DFT results

crystal & symmetry & theory & result \\
\hline
Mo-Pd-Au compound MoPd2Au & P4/mmm, tetragonal & r2SCAN & resistivity times mean free path along worst axis 14.0 ×10⁻¹⁶ Ω m² \\
CaMg2Sn3 & Cmmm & r2SCAN & resistivity times mean free path along worst axis 17.5 ×10⁻¹⁶ Ω m² \\
tantalum nickel boride (Ta4NiB) & P4/mcc, tetragonal & r2SCAN & resistivity times mean free path along worst axis 29.8 ×10⁻¹⁶ Ω m² \\
La4AsTe3 & Cmmm & r²SCAN+rVV10 & resistivity times mean free path along worst axis 27.3 ×10⁻¹⁶ Ω m² \\
MgIn4Bi & Cmcm & r2SCAN & resistivity times mean free path along worst axis 18.2 ×10⁻¹⁶ Ω m² \\
ScAg7Zn5 & Imm2 & r2SCAN & resistivity times mean free path along worst axis 15.3 ×10⁻¹⁶ Ω m² \\
Sc8CAs3Te4 & R-3m, rhombohedral & r2SCAN & resistivity times mean free path along worst axis 43.2 ×10⁻¹⁶ Ω m² \\
Ti2Sn3 & Cmce & r2SCAN & resistivity times mean free path along worst axis 56.6 ×10⁻¹⁶ Ω m² \\
Mn-Zn-Ga compound MnZnGa & Cmcm, orthorhombic & r2SCAN & resistivity times mean free path along worst axis 31.9 ×10⁻¹⁶ Ω m² \\
Ni4InSi & Pmc21 & r2SCAN & resistivity times mean free path along worst axis 34.1 ×10⁻¹⁶ Ω m² \\
potassium nickel arsenide (KNiAs) & C2/m, monoclinic & r²SCAN+rVV10 & resistivity times mean free path along worst axis 55.0 ×10⁻¹⁶ Ω m² \\
Ba7PdAu4 & Cm & r2SCAN & resistivity times mean free path along worst axis 53.2 ×10⁻¹⁶ Ω m² \\
Cr-Ni compound Cr4Ni & Fmmm, orthorhombic & r2SCAN & resistivity times mean free path along worst axis 30.8 ×10⁻¹⁶ Ω m² \\
Mg-Ga compound Mg2Ga & P-62m, hexagonal & r2SCAN & resistivity times mean free path along worst axis 23.7 ×10⁻¹⁶ Ω m² \\
Nb-V-Ru compound NbVRu & P4/nmm, tetragonal & r2SCAN & resistivity times mean free path along worst axis 36.1 ×10⁻¹⁶ Ω m² \\
Mg-Nb-Rh compound Mg5NbRh6 & Cmmm, orthorhombic & r2SCAN & resistivity times mean free path along worst axis 14.7 ×10⁻¹⁶ Ω m² \\
Ti-Cu compound Ti3Cu4 & I4/mmm, tetragonal & r2SCAN & resistivity times mean free path along worst axis 60.9 ×10⁻¹⁶ Ω m² \\
Nd-Cu-Cd compound Nd2Cu2Cd & P4/mbm, tetragonal & r2SCAN & resistivity times mean free path along worst axis 14.1 ×10⁻¹⁶ Ω m² \\
Ba-Hg compound BaHg2 & P6/mmm, hexagonal & r2SCAN & resistivity times mean free path along worst axis 18.0 ×10⁻¹⁶ Ω m² \\
Ta-Cr-Ru compound Ta6Cr5Ru & Immm, orthorhombic & r2SCAN & resistivity times mean free path along worst axis 11.2 ×10⁻¹⁶ Ω m²; spin polarisation of current -27 % \\
Ti-Ta-Nb-Mo compound TiTaNbMo & Imm2, orthorhombic & r2SCAN & resistivity times mean free path along worst axis 12.8 ×10⁻¹⁶ Ω m² \\
Sr-Ca-Zn compound Sr2Ca2Zn3 & R-3m, rhombohedral & r2SCAN & resistivity times mean free path along worst axis 34.7 ×10⁻¹⁶ Ω m² \\
Sr2IrGa6 & P-3m1 & r2SCAN & resistivity times mean free path along worst axis 22.2 ×10⁻¹⁶ Ω m² \\
nickel iridium germanide (Ni5IrGe2) & Pbam, orthorhombic & r2SCAN & resistivity times mean free path along worst axis 26.9 ×10⁻¹⁶ Ω m²; spin polarisation of current -11 % \\